## Sn4TeSe3 (space group Pm-3m, No. 221)
HSE results
remark: doubtful: it includes the strain energy of another functional's geometry
energy of mixing from SnTe and SnSe in the Fm-3m structure: 6.261 meV/atom

## Sn4Te3Se (space group Pm-3m, No. 221)
PET-OMAD-S (machine-learned potential) results
remark: doubtful: the cell and its end members may not have kept one structure
energy of mixing from SnTe and SnSe in the Fm-3m structure: 23.18 meV/atom